Simulation summary

We ran DFT (r2SCAN) on PrAcI6 in P-6, #174 and found that its formation enthalpy is -1.74 eV per atom.